MACE-MPA-0 (machine-learned potential) gives SiGeCO6 (P2) a Γ-point frequency of the computational cell's topmost phonon branch of 1187 cm-1.